Calculated properties

Q: What does PET-OMat-S (machine-learned potential) give for a 2D slab of HfS2SeSn2Te3?
A: The alloy formation energy referenced to the corresponding HfSn2S5Se and HfSn2Te5Se sheets is -20.26 meV per atom.